DFT results

Compound  Case  Theory  Remark  Harmonic wavenumber [cm-1]  Harmonic wavenumber with D in place of H [cm-1]
α-cristobalite SiO2(101) slab bearing 4.9 single silanols (≡Si-OH) per square nanometer of surface  band of the O-H stretch of weakly hydrogen-bonded OH bonded to Si (the lower in wavenumber of 2 such; one mode per cell) at the reacting site after the step Mg-O-H* + HfCl4 → Mg-O-HfCl3* + HCl (earlier: MgCp2 binds at O-H and loses Cp as CpH, then H2O replaces the grafted group's Cp with OH, releasing CpH), simulation cell of 1.6 nm²  r2SCAN+rVV10  such values missed their lab check in r2SCAN+rVV10; the product may have lower forms  3683  2682